Simulation summary

## ikunolite (Bi4S3)
Boltzmann equation in r2SCAN+rVV10 results
remark: without scattering by electrons; metallic, and in good metals electrons carry most of the heat; the lattice part leaves out scattering by electrons, so may be too high
ratio of the best direction's lattice thermal conductivity to the worst's at 300 K by the Boltzmann equation in r2SCAN: 3.97
lattice thermal conductivity in r2SCAN with dispersion forces at 300 K in the worst direction: 0.53 W/(m K)
mean lattice thermal conductivity at 300 K by the Boltzmann equation in r2SCAN: 1.58 W/(m K)

## Hg2Ge2AsP3 [C2]
Boltzmann equation in r2SCAN results
remark: without scattering by electrons
ratio of the best direction's lattice thermal conductivity to the worst's at 300 K by the Boltzmann equation in r2SCAN: 1.11
lattice thermal conductivity in its worst direction at 300 K by the Boltzmann equation in r2SCAN: 1.85 W/(m K)
mean lattice thermal conductivity in r2SCAN at 300 K: 1.96 W/(m K)

## Tb2PbTe [No. 141]
Boltzmann equation in r2SCAN results
remark: without scattering by electrons; metallic, and in good metals electrons carry most of the heat; the lattice part leaves out scattering by electrons, so may be too high
ratio of the best direction's lattice thermal conductivity to the worst's at 300 K by the Boltzmann equation in r2SCAN: 1.54
lattice thermal conductivity in r2SCAN at 300 K in the worst direction: 10.16 W/(m K)
mean lattice thermal conductivity at 300 K by the Boltzmann equation in r2SCAN: 13.80 W/(m K)

## SnGeSe2 [No. 6]
Boltzmann equation in r2SCAN+rVV10 results
remark: without scattering by electrons
ratio of the best direction's lattice thermal conductivity to the worst's at 300 K by the Boltzmann equation in r2SCAN: 1.56
lattice thermal conductivity in its worst direction at 300 K by the Boltzmann equation in r2SCAN: 1.42 W/(m K)
mean lattice thermal conductivity in r2SCAN with dispersion forces at 300 K: 1.77 W/(m K)